aluminum-doped zinc blende Ga0.75Sc0.25N, 50 at.% on the cation sublattice, unstressed, disorder represented by a single Al24Sc12Ga12N48 quasirandom cell | DFT-LDA (remark: the same calculation in HSE06 missed its lab check) | computed band gap (counting any defect levels) 2.91 eV
AbBcA BaCcB configuration of double-layer In2S3 (α-In2Se3 structure type, outer cations tetrahedral, inner cations octahedral), anion positions in capital letters, lowest atomic plane first | DFT-LDA (remark: not checked against measurements; a layer's own planes slip at some shifts, so it may keep its form only by symmetry) | computed band gap 0.87 eV
Nd-doped anatase TiO2 with 2 Nd substituting for Ti and 1 oxygen vacancy per 16 formula units, lowest-energy configuration found, zero stress, space group P1 | DD-PBE0 on r2SCAN+rVV10 geometries (remark: not checked against measurements; 4f levels left out) | computed band gap 3.71 eV
indium-doped GaN, hexagonal BN-like polymorph with planarity enforced, 33.3% cation-site doping, epitaxially strained to the (0001) plane of the wurtzite phase at -3% biaxial strain, single Ga32In16N48 SQS | DFT (PBEsol) (remark: the same calculation in HSE06 missed its lab check) | computed band gap (counting any defect levels) 0.80 eV
vacancy-compensated Ba-doped Pca2₁ ZrO2, Ba on 3.12% of cation sites and vacancies on 1.56% of O sites, ε = +2% (biaxial), (111) film, Zr31BaO63 SQS supercell, uniform P reversal, spacer and polar layers trading places | HSE06 on r2SCAN+rVV10 geometries | computed band gap (at the transition state) 5.35 eV
180° domain wall on the (010) plane of Pca2_1 HfO2, 0% a-axis and +3% b-axis strain transverse to the polar axis, tetragonal pattern maintained, polar layers half a cell out of registry | HSE06 on r2SCAN+rVV10 geometries (remark: not checked against measurements) | computed band gap (of a single domain, on the supercell's k-mesh) 6.04 eV | computed band gap (with the walls, on the supercell's k-mesh) 6.00 eV | valence band edge relative to a single domain's 0.04 eV | conduction band edge relative to a single domain's 0.00 eV
180°-twisted SnSe2 bilayer with AbC AcB stacking, compressive normal stress of 4 GPa across the layers, letters run bottom to top, capital letters denote anions | rev-vdW-DF2 (remark: not checked against measurements) | computed band gap 0.44 eV
(Ga, Sb) co-doped anatase TiO2 (4 Ga_Ti + 4 Sb_Ti in 8 f.u.), most stable configuration found, cell and ions fully relaxed, P2/c symmetry | HSE06 on r2SCAN+rVV10 geometries (remark: not checked against measurements) | computed band gap 3.73 eV
tetragonal (P42/nmc) Hf0.5Zr0.5O2 co-doped with La on 12.5% and Ce on 6.25% of the cation sites, with compensating vacancies on 3.12% of the O sites, unstressed, disorder represented by a single Hf13Zr13La4Ce2O62 quasirandom cell | HSE06 on r2SCAN+rVV10 geometries (remark: not checked against measurements; the tetragonal cell is distorted, and is tetragonal only on average) | computed band gap (counting any defect levels) 3.54 eV
Gd- and Ta-codoped o-Hf0.5Zr0.5O2 (Pca2₁), Gd at 12.5% and Ta at 12.5% of the cation sublattice, stress-free, single Hf12Zr12Gd4Ta4O64 special quasirandom structure, lowest-barrier path found without constraints for polarization reversal in 32 formula units | HSE06 on r2SCAN+rVV10 geometries (remark: the saddle is unconfirmed; 4f levels left out) | computed band gap (at the transition state) 5.48 eV
wurtzite AlN containing 27.1 at.% scandium relative to total cations, (0001) film, -1% biaxial strain, one Al35Sc13N48 SQS | r2SCAN meta-GGA (remark: the same calculation in HSE06 missed its lab check) | computed band gap (counting any defect levels) 4.05 eV
Zr-doped Pca21 HfO2, 50% of cation sites, with (010)-layered dopants occupying adjacent cation planes in sequence, σ = 0, Hf16Zr16O64 cell, uniform +P → tetragonal → −P switching | HSE06 on r2SCAN+rVV10 geometries | computed band gap (at the transition state) 6.03 eV
oxygen-deficient antipolar Pbca HfO2 with cation fractions of 6.25% Al and 6.25% Sc compensated by vacancies at 3.12% of the oxygen positions, unstressed, disorder represented by a single Hf28Al2Sc2O62 quasirandom cell | DFT (PBEsol) (remark: not checked against measurements) | computed band gap (counting any defect levels) 3.84 eV
w-GaN, (0001) layer biaxially strained by -1% | DFT (PBEsol) (remark: the same calculation in HSE06 missed its lab check) | computed band gap 1.93 eV
wurtzite GaN with Zn on 2.08% of the cation sites and O on 2.08% of the anion sites, stress-free, one quasi-random Ga47ZnN47O cell, lowest unconstrained path found for polarization reversal in 48 formula units | HSE06 on r2SCAN+rVV10 geometries | computed band gap (at the transition state) 2.98 eV
180° domain wall on the (010) plane of Pca2_1 Hf0.5Zr0.5O2, with the tetragonal pattern reversed and the polar layers shifted by half a cell, cations ordered in planes that alternate along a | HSE06 on r2SCAN+rVV10 geometries (remark: not checked against measurements) | computed band gap (of a single domain, on the supercell's k-mesh) 5.74 eV | computed band gap (with the walls, on the supercell's k-mesh) 5.01 eV | valence band edge relative to a single domain's 0.46 eV | conduction band edge relative to a single domain's -0.26 eV